Computed values

Formula  Case  Functional  Remark  Enthalpy of mixing from the two-dimensional end members Bi2Se3 and Sb2Se3 of the same structure type [meV atom⁻¹]
Bi5 Sb1 Se9  sheet  HSE06+D3(BJ)  doubtful: it includes the strain energy of another functional's geometry  -1.097